{"formula": "Ta4Ti3", "sg": "P6/mmm", "xc": "MS1", "density of states N(E) averaged over approximately EF ± 0.2 eV [states/eV per atom]": 1.551}